Crystal, Space group, System, Method, Remark, Result
LaYAgAl, #99, -, DFT-PBEsol, -, "product of resistivity and electron mean free path, averaged over directions 18.15 10⁻¹⁶ Ω m²; in-plane ρλ product 17.24 10⁻¹⁶ Ω m²; product of resistivity and electron mean free path along the c direction 20.32 10⁻¹⁶ Ω m²; ν_VRH 0.309; longitudinal sound velocity v_l (polycrystalline) 3.989 km/s; v_t (polycrystal) 2.099 km/s"
MgY2Sc, #123, -, DFT-PBEsol, doubtful: it relaxed to a cell whose proportions differ from the given one's by over 8%, "product of resistivity and electron mean free path, averaged over directions 15.17 10⁻¹⁶ Ω m²; in-plane ρλ product 14.68 10⁻¹⁶ Ω m²; product of resistivity and electron mean free path along the c direction 16.25 10⁻¹⁶ Ω m²; ν_VRH 0.316; longitudinal sound velocity v_l (polycrystalline) 4.238 km/s; v_t (polycrystal) 2.199 km/s"
ZrAgAl, P-6m2, -, DFT-PBEsol, -, "product of resistivity and electron mean free path, averaged over directions 14.26 10⁻¹⁶ Ω m²; in-plane ρλ product 19.53 10⁻¹⁶ Ω m²; product of resistivity and electron mean free path along the c direction 9.265 10⁻¹⁶ Ω m²; ν_VRH 0.280; longitudinal sound velocity v_l (polycrystalline) 5.386 km/s; v_t (polycrystal) 2.978 km/s"
VRu2Si, #123, -, DFT-PBEsol, -, "product of resistivity and electron mean free path, averaged over directions 9.261 10⁻¹⁶ Ω m²; in-plane ρλ product 6.782 10⁻¹⁶ Ω m²; product of resistivity and electron mean free path along the c direction 34.40 10⁻¹⁶ Ω m²; ν_VRH 0.297; longitudinal sound velocity v_l (polycrystalline) 7.020 km/s; v_t (polycrystal) 3.769 km/s"
Ir2CuAl, #123, -, DFT-PBEsol, -, "product of resistivity and electron mean free path, averaged over directions 7.894 10⁻¹⁶ Ω m²; in-plane ρλ product 7.969 10⁻¹⁶ Ω m²; product of resistivity and electron mean free path along the c direction 7.748 10⁻¹⁶ Ω m²; ν_VRH 0.317; longitudinal sound velocity v_l (polycrystalline) 5.141 km/s; v_t (polycrystal) 2.661 km/s"
TaIr, #141, -, DFT-PBEsol, -, "product of resistivity and electron mean free path, averaged over directions 10.53 10⁻¹⁶ Ω m²; in-plane ρλ product 10.32 10⁻¹⁶ Ω m²; product of resistivity and electron mean free path along the c direction 10.98 10⁻¹⁶ Ω m²; ν_VRH 0.349; longitudinal sound velocity v_l (polycrystalline) 4.667 km/s; v_t (polycrystal) 2.247 km/s"
NiIn2, #123, -, DFT-PBEsol, -, "product of resistivity and electron mean free path, averaged over directions 9.447 10⁻¹⁶ Ω m²; in-plane ρλ product 9.921 10⁻¹⁶ Ω m²; product of resistivity and electron mean free path along the c direction 8.623 10⁻¹⁶ Ω m²; ν_VRH 0.305; longitudinal sound velocity v_l (polycrystalline) 4.230 km/s; v_t (polycrystal) 2.240 km/s"
Sc2AsO, #166, -, DFT-PBEsol, -, "product of resistivity and electron mean free path, averaged over directions 14.34 10⁻¹⁶ Ω m²; in-plane ρλ product 13.61 10⁻¹⁶ Ω m²; product of resistivity and electron mean free path along the c direction 16.05 10⁻¹⁶ Ω m²; ν_VRH 0.269; longitudinal sound velocity v_l (polycrystalline) 6.515 km/s; v_t (polycrystal) 3.663 km/s"
CdAu2Sn, #225, -, DFT-PBEsol, -, "product of resistivity and electron mean free path, averaged over directions 8.664 10⁻¹⁶ Ω m²"
Au2AgSi, #166, -, DFT-PBEsol, -, "product of resistivity and electron mean free path, averaged over directions 9.985 10⁻¹⁶ Ω m²; in-plane ρλ product 9.689 10⁻¹⁶ Ω m²; product of resistivity and electron mean free path along the c direction 10.64 10⁻¹⁶ Ω m²; ν_VRH 0.417; longitudinal sound velocity v_l (polycrystalline) 3.457 km/s; v_t (polycrystal) 1.305 km/s"
TaPt, #123, -, DFT-PBEsol, -, "product of resistivity and electron mean free path, averaged over directions 8.449 10⁻¹⁶ Ω m²; in-plane ρλ product 8.076 10⁻¹⁶ Ω m²; product of resistivity and electron mean free path along the c direction 9.310 10⁻¹⁶ Ω m²; ν_VRH 0.294; longitudinal sound velocity v_l (polycrystalline) 4.760 km/s; v_t (polycrystal) 2.571 km/s"
CuAg, #141, -, DFT-PBEsol, -, "product of resistivity and electron mean free path, averaged over directions 7.487 10⁻¹⁶ Ω m²; in-plane ρλ product 7.527 10⁻¹⁶ Ω m²; product of resistivity and electron mean free path along the c direction 7.410 10⁻¹⁶ Ω m²; ν_VRH 0.410"
AgNiZn2, #123, -, DFT-PBEsol, -, "product of resistivity and electron mean free path, averaged over directions 7.683 10⁻¹⁶ Ω m²; in-plane ρλ product 8.148 10⁻¹⁶ Ω m²; product of resistivity and electron mean free path along the c direction 6.894 10⁻¹⁶ Ω m²; ν_VRH 0.366; longitudinal sound velocity v_l (polycrystalline) 4.589 km/s; v_t (polycrystal) 2.108 km/s"
Hf2Sn, #139, -, DFT-PBEsol, -, "product of resistivity and electron mean free path, averaged over directions 27.16 10⁻¹⁶ Ω m²; in-plane ρλ product 36.05 10⁻¹⁶ Ω m²; product of resistivity and electron mean free path along the c direction 18.18 10⁻¹⁶ Ω m²; ν_VRH 0.323"
MgCo2Al3, #123, fixed MgRu2Al3 cell, DFT-r2SCAN, -, "product of resistivity and electron mean free path, averaged over directions 18.55 10⁻¹⁶ Ω m²; in-plane ρλ product 17.59 10⁻¹⁶ Ω m²; product of resistivity and electron mean free path along the c direction 20.81 10⁻¹⁶ Ω m²"
Ag2NiSn, #123, fixed Cu2NiSn cell, DFT-PBEsol, -, "product of resistivity and electron mean free path, averaged over directions 7.864 10⁻¹⁶ Ω m²; in-plane ρλ product 7.562 10⁻¹⁶ Ω m²; product of resistivity and electron mean free path along the c direction 8.547 10⁻¹⁶ Ω m²"